DFT results

## reaction cyclo[CH2CH2CH2CHCHCH]* → chd* + H* on Si-terminated C49-TiSi2(021) (axes a < c < b), chd: 1,3-cyclohexadiene
RPBE//rev-vdW-DF2 results
remark: not checked against measurements; the surface itself rearranges
reaction energy (each species adsorbed separately): 0.11 eV

## amorphous In-Ga-Zn oxide (In:Ga:Zn = 1:3:6), O atom (bonded to 2 Ga and 1 Zn; 3.77 Å from the defect) at interstitial H (charge -1; as a hydroxyl; nearest metals Zn at 2.4 Å, Zn at 2.4 Å, Zn at 2.6 Å, Ga at 2.7 Å and Ga at 2.8 Å)
r2SCAN results
remark: such values missed their lab check; a learned potential made the glass; metals trap two of the electrons, and in HSE06 such forms are almost never as stable as charge +1; includes a lasting rearrangement of the glass
quadrupole coupling C_Q of ¹⁷O: 4.34 MHz
field-gradient asymmetry η: 0.41

## free-standing (001) slab of polar orthorhombic (Pca21) HfO2 with 6 cation layers, polar axis: c, cell: 1×2 (52 Å²), adsorbates per cell: 2 OH⁻ on the positive face and 2 H⁺ on the negative, doping per cell: 1 Ti_Hf, dopant position: outermost cation layer of the negative face
one-shot HSE06 on r²SCAN+rVV10 orbitals and geometries results
remark: the same calculation in r2SCAN+rVV10 missed its lab check
segregation energy from the film's middle (negative if favorable): -0.696 eV per Ti

## additional H atom in a-TiN, multi-cell average, minimum-energy site
r2SCAN results
remark: a learned potential made the glass
distance from H to the nearest host atom: 1.88 Å
coordination number of H: 3.5